According to PBEsol, tetragonal TiAg₂ in P4/nmm has an enthalpy of formation of -0.05 eV per atom.
According to r2SCAN, rhombohedral CuInAlGa₃O₈ in R3m has an enthalpy of formation of -2.02 eV per atom.
According to r2SCAN+rVV10, ZrZnCu in P-6m2 has an enthalpy of formation of -0.24 eV per atom.
According to PBEsol, tetragonal Nb₈Cu₃Ag in I4mm has an enthalpy of formation of 0.08 eV per atom.